{"formula": "hydroxylated h-La₂O₃(0001) slab carrying 10.0 OH groups per nm²", "case": "loss peak (mostly the O-H stretch of hydrogen-bonded OH bonded to two La) in the infrared difference spectrum (after less before, reacting groups only, field normal to the surface, 20 cm-1 line width) of the step O-H* + MoO2Cl2 → O-MoO2Cl* + HCl, in-plane cell area of 1.2 nm²", "xc": "r2SCAN+rVV10", "remark": "such values missed their lab check in r2SCAN+rVV10; one of several forms of this termination; the product may have lower forms", "wave number (harmonic) [cm⁻¹]": 3675}
{"formula": "Pt₂Si", "sg": "I4/mmm", "case": "freestanding 3.08 nm (001) film, 21 atomic layers, symmetric Si termination", "xc": "PBEsol on rescaled r2SCAN geometries", "DOS at EF [states/(eV atom)]": 0.229}
{"formula": "AlN(101̄0) with one NH₂ on each top Al and one H on each top N, with adsorbed CF₂", "case": "coverage 1.08 per nm², reacted: CHF2 (with H from the surface, on N)", "xc": "rev-vdW-DF2//r2SCAN+rVV10", "remark": "not checked against measurements; other products may be lower", "adsorption energy of the reacted state relative to the gas-phase molecule (negative if exothermic) [eV]": -2.92}
{"formula": "amorphous mixed oxide of indium, gallium and zinc in the atomic proportions 2:3:1", "case": "O atom (bonded to 4 Ga; 2.67 Å from the defect) at an O vacancy holding one H (charge +1; as H on metal; the missing O was bonded to 1 In, 2 Ga and 1 Zn; nearest metals Ga at 2.0 Å, Zn at 2.1 Å, In at 2.3 Å, Ga at 2.4 Å and Ga at 3.4 Å)", "xc": "LAK on r2SCAN geometries", "remark": "such values missed their lab check; a learned potential made the glass; includes a lasting rearrangement of the glass", "nuclear quadrupole coupling constant C_Q of ¹⁷O [MHz]": 4.63}
{"formula": "bixbyite In₂O₃", "sg": "Ia3̄", "case": "N substituting for O paired with Mg substituting for In, charge +2, spin 1, on the In site with 6 O at a mean 2.19 Å, about C1 symmetry, nucleus: In with 5 O at 2.09 to 2.19 Å and 1 N at 2.55 Å, 2.55 Å from the atom with the most spin", "xc": "r2SCAN on HSE06 geometries", "remark": "the isotropic part lacks core polarization", "¹¹⁵In isotropic hyperfine constant [MHz]": -22.1, "axial component of the ¹¹⁵In hyperfine tensor, (A∥ − a_iso)/2 [MHz]": 5.64}
{"formula": "OH-terminated α-cristobalite SiO₂(101) with 4.9 single Si-OH groups per nm²", "case": "band of the O-C stretch of CH3 bonded to O (mixed with the bend of CH bonded to two C and Hf; 2 modes per cell) at the reacting site after the step O-H* + Hf(MeCp)2Me(OMe) → O-Hf(MeCp)2(OMe)* + CH4, in-plane cell area of 1.6 nm²", "xc": "rev-vdW-DF2", "remark": "such values missed their lab check in r2SCAN+rVV10; the product may have lower forms", "intensity-weighted centroid of the harmonic frequencies [cm⁻¹]": 1037}
{"formula": "Mg/Ti co-substituted wurtzite AlN with cation-site fractions of 16.7% Mg and 16.7% Ti", "case": "(0001) thin film, -2% epitaxial strain, one Al₃₂Mg₈Ti₈N₄₈ SQS supercell, lowest unconstrained path found for ferroelectric switching of 48 f.u.", "xc": "DFT-PBEsol", "remark": "not checked against measurements", "ferroelectric switching energy barrier [meV per formula unit]": 77.5}
{"formula": "TeO₂F(OH)²⁻ (aq)", "case": "singlet seesaw complex", "xc": "ωB97M-V/SMD//B3LYP-D4 with 12 explicit outer waters", "total IAO charge of the explicit outer hydration shell [e]": -0.72}
{"formula": "N vacancy near the interface of SiO2 on Si3N4 (model 2)", "case": "interface 2, depth 0.4 Å into a-SiO₂, first shell of 3 Si, Fermi energy at the a-Si₃N₄ VBM, molecular N₂ as reference", "xc": "HISS", "remark": "one site in one model; the defect moves or rebonds away from this site; not checked against measurements", "formation energy for a defect charge of 0 [eV]": 3.97, "formation energy for a defect charge of -1 [eV]": 6.54}
{"formula": "gaseous Ti(NMe2)3(O2CH)⁺", "case": "doublet, cation of: tris(dimethylamido)(formato)titanium", "xc": "ωB97X-D3(BJ)", "shortest Ti–N bond length (central atom to ligand) [angstrom]": 1.820, "longest Ti(center)–N(ligand) distance [angstrom]": 2.121, "distance between the central Ti atom and a coordinating O atom [angstrom]": 2.075, "minimum N-Ti-N angle [°]": 92, "largest N–Ti–N bond angle [°]": 114, "minimum N-Ti-O angle [°]": 85}
{"formula": "hydroxylated (0001) surface of wurtzite ZnO with 5.6 bridging OH groups per nm²", "case": "surface Zn atom (bonded to 4 O; 1.4 Å below the adsorbate-free surface's top heavy atom) beside intact adsorbed ZnEt2, adsorption density 0.92 nm⁻²", "xc": "HSE06 ΔSCF on r2SCAN+rVV10 geometries", "remark": "its lab check passed, but had no case like this; the slab has an unscreened polarization field; the slab's own field lowers the top's lines by roughly 0.2 eV against the substrate's; at best metastable, as a reacted form is lower; a bond of the surface opens", "binding energy offset of the zinc 2p3/2 photoemission peak from the substrate's own peak [eV]": 0.53}
{"formula": "ordered Ga₀.₁₂₅Al₀.₈₇₅N", "sg": "Cm", "case": "Ca substituting for Ga, alloy with an ordered atomic arrangement", "xc": "DD-RSH-CAM", "remark": "a lower state may be missing; this method missed its lab check on levels", "300 K emission peak width (FWHM) for capture of a CBM electron by the 0 charge state [eV]": 0.62}
{"formula": "diamond cubic Si", "sg": "Fd3̄m", "case": "substitutional Te atom paired with a substitutional In atom, most stable geometry for each charge state", "xc": "DFT-r2SCAN", "P_min (q = 0), lowest principal value of the elastic dipole tensor Pij (P > 0 for expansion) [eV]": 9.6, "intermediate eigenvalue of the elastic dipole tensor in charge state 0 (positive for lattice expansion) [eV]": 15.9, "largest principal value of the elastic dipole tensor in charge state 0 (positive for lattice expansion) [eV]": 15.9}
{"formula": "substitutional H on the O site in an a-HfO₂/a-SiO₂ stack between TiN(001) electrodes with an excess of 1.7 O per nm²", "case": "10.9 Å from the electrode's outer plane at interface 1 (with the amorphous HfO2) and 1.3 Å from the boundary between the oxides, in the amorphous HfO2, at a site bonded to 3 Hf, 8.6×10¹³ per cm²", "xc": "LAK", "remark": "one site in one model; includes a wider rearrangement of the stack; a lone defect's would differ; not checked against measurements", "E_f at the electrode's EF (H₂ and O₂ molecule references) [eV]": 5.91}
{"formula": "reaction Ru(Cp)* → Ru(cyclo[CCHCHCHCH])* + H* on Ru(10-11)", "xc": "harmonic transition-state theory on optB88-vdW//rev-vdW-DF2", "remark": "the same calculation in rev-vdW-DF2 missed its lab check on barriers; an adsorbate's ring lies on the surface, and has nearly left its metal", "log10 kb (s⁻¹ per site, unit coverages) at 300 °C": 4.4}
{"formula": "amorphous Ni₅₅W₄₅ with one W atom replaced by Nb", "case": "sample mean, one value per site", "xc": "RPBE on r2SCAN geometries", "remark": "not checked against measurements; a learned potential made the glass; only 1 site gave a value", "formation energy of the substitutional atom, bulk Nb and W references [eV]": -0.51}
{"formula": "intermediate in the aqueous cleavage of the Si-H bond of Si-H on the dimer of a nine-atom cage cut from Si(100) and capped with H (a cluster model of silicon) by OH⁻ with N(CH3)4⁺", "case": "3 further explicit waters, etchant at 1 mol/L, its parts already together, associative path; at this point: adduct", "xc": "B3LYP-D4/C-PCM", "silicon–hydrogen separation along the bond to the leaving group [angstrom]": 1.496, "d(Si–O) of the new bond [angstrom]": 1.853, "∠(new ligand–central atom–leaving group) [°]": 91}
{"formula": "O_i near the SiO₂/4H-SiC(11̄00) interface", "case": "amorphous SiO₂ layer, 0.1 Å away from interface 2, bonded to 3 silicon atom(s) when the charge is +2 and 2 when it is -2", "xc": "DFT-r2SCAN", "remark": "one site in one model; includes a wider rearrangement of the stack; the defect moves or rebonds away from this site; its depth differs with its charge; the same calculation in HSE06 missed its lab check", "Hubbard U of the defect level, U_eff, with q = +1 as the middle charge state [eV]": 0.67}
{"formula": "GaSb", "sg": "F-43m", "case": "Ge on Sb's site at the Sb core of the 90° Shockley partial, Burgers vector 1/6⟨112⟩, line along ⟨110⟩, glide plane (111), core structure: glide set, with the double-period reconstruction, one defect per 17.3 Å of line", "xc": "HSE06 on r2SCAN geometries", "remark": "the same calculation in r2SCAN missed its lab check in Si; includes the potential of a charged line, which depends on the cell; an electronic state is unsure", "dislocation binding energy of the defect with charge -1, positive if attractive [eV]": 0.47}
{"formula": "MoI4 adsorbed on Mo(110) precovered with 10.7 CO per nm²", "case": "1.12 nm² cell", "xc": "rev-vdW-DF2", "remark": "this method missed its lab check on clean surfaces; an adsorbed state may be short-lived; it may split as it lands; a ligand has nearly left the adsorbed molecule", "ΔE_ads (negative for stable adsorption) [eV]": -1.30}
{"formula": "TS for inward diffusion of H at Pd(111)", "case": "the weakest-bound atom of a 10.1 H atoms/nm² adlayer (6 per cell), others kept on the surface, between its most stable site within 2.15 Å below the surface and that 2.15–4.3 Å deep", "xc": "rev-vdW-DF2", "vibrational wavenumber of H in the frozen host (lower of two modes normal to the path) [cm⁻¹]": 1393, "frequency ν of the stiffer of the two H vibrations perpendicular to the diffusion path, host held fixed [cm⁻¹]": 1396}
{"formula": "CoSi", "sg": "P2₁3", "case": "Br bound to the Si vacancy, Br coordinated by 7 Co and 6 Si", "xc": "DFT-r2SCAN", "remark": "rough, from a coarse k-mesh", "Ω_rel [Å^3]": 8.5}
{"formula": "Ag", "sg": "Fm3̄m", "case": "interstitial He atom at an intrinsic stacking fault (ISF) on (111), relative to the most stable bulk site", "xc": "r2SCAN (VASP)", "remark": "not checked against measurements", "relative energy of the site adjacent to 6 silver atoms at a distance of 0.0 Å from the middle of the fault [eV]": -0.044, "relative energy of the site adjacent to 6 silver atoms at a distance of 2.4 Å from the middle of the fault [eV]": -0.027, "relative energy of the site adjacent to 4 silver atoms at a distance of 2.9 Å from the middle of the fault [eV]": 0.115, "relative energy of the site adjacent to 6 silver atoms at a distance of 4.7 Å from the middle of the fault [eV]": -0.009, "relative energy of the site adjacent to 4 silver atoms at a distance of 11.4 Å from the middle of the fault [eV]": 0.129}
{"formula": "the reaction RuH2(PF3)4* → RuH2(PF3)3* + PF3* on Al/Ru-terminated RuAl(110)", "xc": "r2SCAN+rVV10//rev-vdW-DF2", "remark": "the same calculation in rev-vdW-DF2 missed its lab check; only an estimate, as no saddle converged; the slab's lower magnetic state isn't used", "transition-state energy relative to the gas-phase reactant [eV]": -1.19}
{"formula": "ScF3(100) at its fivefold site", "case": "reaction Sc* + 3 F* + 2 CH3COOH(g) → Sc vacancy + ScF(CH3COO)2(g) + 2 HF(g) at a top Sc atom (originally bonded to 5 F), 1.62 nm² cell", "xc": "HSE06-D3(BJ)//r2SCAN+rVV10", "remark": "r2SCAN+rVV10 missed its lab check on which materials etch; includes a rearrangement of the surface; the vacancy's form may be peculiar to r2SCAN+rVV10", "overall reaction energy per removed atom [eV]": 5.21}
{"formula": "bare, unpassivated (110) GaAs", "case": "F atom (bonded to B; F-B 1.34 Å) of intact adsorbed BF3, adsorption density 0.74 nm⁻²", "xc": "r2SCAN+rVV10", "perpendicular height above the outermost heavy atom of the adsorbate-free substrate [angstrom]": 2.5}
{"formula": "zinc blende GaN with Li on 4.17% of the cation sites and Ti on 8.33% of the cation sites", "case": "stress-free, one quasi-random Ga42Ti4Li2N48 cell", "xc": "HSE06 on r2SCAN+rVV10 geometries", "remark": "not checked against measurements", "relative energy (wurtzite phase = 0) [meV per formula unit]": 49.5}
{"formula": "yttrium-doped wurtzite AlN (33.3% of cation sites)", "case": "film orientation (0001), biaxial strain +1%, one Al₃₂Y₁₆N₄₈ SQS, switching path: uniform, via layered hexagonal", "xc": "DFT (LDA)", "½ΔP on switching, c-axis component [μC/cm2]": 99.2}
{"formula": "monoclinic ZrO₂", "case": "O monovacancy paired with Ga substituting for Zr, charge -2, spin 1/2, on the O site with 3 Zr at a mean 2.09 Å, about C1 symmetry, nucleus: Zr with 6 O at 2.11 to 2.26 Å, with the most spin", "xc": "DD-PBE0 on HSE06 geometries", "Voronoi atomic spin population ρ [electrons]": 0.422}
{"formula": "Al–(Me-amd) bond cleavage in Al(Me-amd)(C₂H₅)₂* on Al-terminated NiAl(100), giving Al(C₂H₅)₂* + Me-amd*", "case": "Me-amd: N,N'-dimethylacetamidinate", "xc": "optB88-vdW//rev-vdW-DF2", "remark": "this method puts whole depositions too far uphill; a bond is so stretched that an adsorbate may be little more than its pieces", "reaction energy with each species adsorbed separately [eV]": 0.09}
{"formula": "organosilicate glass (SiCOH) with one methyl group to each Si (modelled as Si22C22O33H66)", "case": "reaction Si-O + CH3OH → Si-OCH3 + H-O of one molecule with one Si-O bond, at one 1.63 Å bond picked for a low product, with the attacked Si bonded to 4 O, and the leaving O to 2 Si at an angle of 128° to the bond", "xc": "PBE0-D3(BJ) on r2SCAN+rVV10 geometries", "remark": "the same calculation in r2SCAN+rVV10 missed its lab check on reaction energies; the glass is a bond-switching model", "ΔEr with respect to the isolated gas molecule and the empty glass host (exothermic if < 0) [eV]": -0.37}
{"formula": "Ti(N(CH3)2)Cl2 adsorbed on Si/Ti-terminated Ti5Si3(0001)", "xc": "r2SCAN+rVV10//rev-vdW-DF2", "remark": "the same calculation in rev-vdW-DF2 missed its lab check; run without spin, with rev-vdW-DF2's change with spin added; the program warned about an electronic state", "E_f [Ti(s)/CH₄(g)/NH₃(g)/HCl(g)/H₂(g) references] [eV]": -4.66}